DFT results

Task: estimate the PBEsol result for Ti4W3IrSi8 in Pm (+2% uniaxial strain along [010]).
Answer: density of states within about 0.4 eV of the Fermi level 0.605 states/eV per atom, energy relative to the unstrained cell 2.599 meV/atom and uniaxial stress, positive in tension 3.286 GPa

Q: What does PBEsol give for CuRh2Se4 (copper rhodium selenide) in Fd-3m, No. 227 (biaxial ε∥ = +1.6%, (001) plane)?
A: The density of states within about 0.4 eV of the Fermi level is 0.450 states/eV per atom, the energy relative to the unstrained cell is 4.083 meV/atom and the mean in-plane stress, positive in tension is 2.136 GPa.

Q: What does r2SCAN give for HfTi7Si8 (hafnium titanium silicide) in Pm, No. 6 (biaxial ε∥ = -4.5%, (001) plane)?
A: The density of states within about 0.4 eV of the Fermi level is 0.379 states/eV per atom.

Task: estimate the LDA result for SnSi5C2Ge4 in Cm, No. 8 (+2.4% [100] uniaxial strain, lateral dimensions fixed).
Answer: density of states within about 0.4 eV of the Fermi level 0.065 states/eV per atom, energy relative to the unstrained cell 5.733 meV/atom and uniaxial stress, positive in tension 4.286 GPa

Q: What does PBEsol give for intermetallic NdNiPdAl3 in P6_3/mmc, No. 194 (remark: doubtful)?
A: The density of states within about 0.4 eV of the Fermi level is 1.710 states/eV per atom and the spin polarisation near the Fermi level is 65.80 %.

Q: What does PBE give for MgCr6Al2GaAs3 in P-6m2, No. 187?
A: The density of states within about 0.4 eV of the Fermi level is 0.718 states/eV per atom.

Q: What does PBE give for WCo3 in Pmmm (spins ferromagnetic)?
A: The density of states within about 0.4 eV of the Fermi level is 1.057 states/eV per atom, the spin polarisation near the Fermi level is -26.61 % and the largest spin moment on one atom is 1.455 μB.

Task: estimate the RPBE result for intermetallic Zr7Co6 in R-3m, No. 166 (lattice fixed to that of Nb7Co6).
Answer: density of states within about 0.4 eV of the Fermi level 0.981 states/eV per atom

Q: What does LDA give for ZrTiGe2Si2 in P2, No. 3 (biaxial ε∥ = -1%, (001) plane)?
A: The density of states within about 0.4 eV of the Fermi level is 0.370 states/eV per atom.

Task: estimate the rSCAN result for MgBi2O5 (magnesium bismuth oxide) in Cmcm, No. 63 (at a pressure of 3 GPa).
Answer: density of states within about 0.4 eV of the Fermi level 0.277 states/eV per atom

Task: estimate the BLYP result for CdNi2O4 (cadmium nickel oxide) in Fd-3m, No. 227.
Answer: density of states within about 0.4 eV of the Fermi level 0.497 states/eV per atom, spin polarisation near the Fermi level 82.35 % and largest spin moment on one atom 0.772 μB

Task: estimate the r2SCAN+rVV10 result for NbTiO4 in Pmn21 (remark: doubtful).
Answer: density of states within about 0.4 eV of the Fermi level 0.387 states/eV per atom

Q: What does r2SCAN give for Ruddlesden-Popper Sr3Mn2O7 (remark: doubtful)?
A: The density of states within about 0.4 eV of the Fermi level is 0.062 states/eV per atom and the spin polarisation near the Fermi level is 14.93 %.

Task: estimate the SCAN result for Ge3Sn in Cm, No. 8.
Answer: density of states within about 0.4 eV of the Fermi level 0.069 states/eV per atom

Q: What does r2SCAN+D4 give for Al3Te4 in Fd-3m?
A: The density of states within about 0.4 eV of the Fermi level is 0.261 states/eV per atom.

Q: What does r2SCAN give for Bi3TiAl2O9 (bismuth titanium aluminum oxide) in P4/mmm, No. 123 (at a pressure of 8 GPa)?
A: The density of states within about 0.4 eV of the Fermi level is 0.182 states/eV per atom.